When InGaSeS2 (space group P-3m1) is calculated with HSE06+D3, the heat of formation is -0.72 eV atom⁻¹.

We ran r2SCAN meta-GGA on Lu1 Nb1 O6 Sr2(11-2) surface (space group No. 14) and found that its surface energy σ is 1.27 J m⁻².

When Ba1 Bi4 K1 Pt1 Rh3 (space group No. 1) is calculated with r²SCAN+rVV10, the average volume per atom is 24.7 Å³ per atom.

We ran r2SCAN meta-GGA on TbNi2Si2 (space group I4/mmm) and found that its ρ_calc is 7.45 g/cm^3, its energy relative to competing phases is -58 meV per atom and its Fermi-level density of states is 0.59 per eV per atom.

When interstitial H in Ta2MoN3 (space group P-62m) is calculated with r2SCAN meta-GGA, the binding energy of a single interstitial H atom is -1.51 eV, the lattice volume expansion due to a single hydrogen interstitial is 3.2 Å³ and the ΔM_tot of the cell on adding one H atom is 0.00 μ_B.

When Hf2Ni2AlSb (space group I-42d) is calculated with r2SCAN meta-GGA, the average volume per atom is 17.9 Å³ per atom.

We ran r2SCAN meta-GGA on B4 Cs1 O6 (space group No. 167) and found that its elongation of the equilibrium crystal shape is 1, its equilibrium crystal shape (ECS) flatness is 2.75, its largest {hkl} Wulff area fraction is 75 %, its mean surface energy of the equilibrium morphology is 0.21 J m⁻², its E_f of a 5 nm nanoparticle is -2.411 eV atom⁻¹ and its equilibrium morphology sphericity is 0.69.

When Ba2 N5 Sb2 Zr10 (space group No. 119) is calculated with r2SCAN meta-GGA, the heat of formation is -1.31 eV atom⁻¹.

We ran HSE06 hybrid DFT on Ge3P2Se3 (space group R3m) and found that its calculated min. direct gap is 0.98 eV.

When As6 Be1 Si3 Zn2 (space group No. 33) is calculated with DD-RSH-CAM with spin-orbit coupling, the calculated energy gap is 1.58 eV.

When the (211) surface of Au2TiAl (space group Fm-3m) is calculated with r2SCAN meta-GGA, the surface energy σ is 1.32 J m⁻².

We ran r²SCAN+rVV10 on Ga1 I6 In1 Mg2 (space group No. 11) and found that its K0 is 17 GPa.

When C1 Ga1 La3(011) surface (space group No. 62) is calculated with r2SCAN meta-GGA, the WF is 2.77 eV.

We ran HSE06 hybrid DFT on Mo1 O4 Sn1 (space group No. 198) and found that its calculated energy gap is 3.96 eV.

We ran r2SCAN meta-GGA on Mg2 N3 O2 Ti3 (space group No. 139) and found that its average volume per atom is 9.5 Å³ per atom.

When Mo1 O5 Sr2 (space group No. 1) is calculated with HSE06, of the electrons alone, at long wavelengths, the birefringence Δn is 0.061 and the refr. index is 1.786.

We ran r²SCAN+rVV10 on Cs1 Hf2 N5 Ti1 Zr1 (space group No. 160) and found that its magnetic moment is 0.00 μB per atom.

When Cu2 Ra1 S4 Ti1 (space group No. 17) is calculated with r²SCAN+rVV10, the average volume per atom is 24.3 Å³ per atom.

We ran r²SCAN+rVV10 on Cd1 O4 Zn3(230) surface (space group No. 31) and found that its surface energy σ is 1.26 J m⁻².

When the (110) surface of Ta4Pt5Ge5 (space group I-4) is calculated with r2SCAN meta-GGA, the surface energy σ is 1.84 J m⁻².

When Ba2 Cl2 O2 Pd1 (space group No. 139) is calculated with r²SCAN+rVV10, the ρ_calc is 5.64 g/cm^3, the energy relative to competing phases is 26 meV per atom, the cohesive energy Ec is 4.81 eV atom⁻¹ and the Fermi-level density of states is 0.36 per eV per atom.

We ran r2SCAN meta-GGA on Ge2 Tc4 Zr1 (space group No. 12) and found that its ρ_calc is 9.38 g/cm^3, its cohesive energy Ec is 5.73 eV atom⁻¹ and its Fermi-level density of states is 0.693 per eV per atom.

We ran r2SCAN meta-GGA on B1 Ca1 Ni4(11-23) surface (space group No. 191) (NSP calculation) and found that its surface energy σ is 2.01 J m⁻².

We ran r²SCAN+rVV10 on Mo1 N5 Ta2(001) surface (space group No. 63) and found that its surface energy σ is 1.51 J m⁻².